Simulation summary

crystal; symmetry; theory; enthalpy of formation [eV per atom]
InBNSb; R3m; GGA-PBEsol; 0.08
HfNb2C; P63/mmc; PET-MAD-S 1.6 (machine-learned potential); -0.43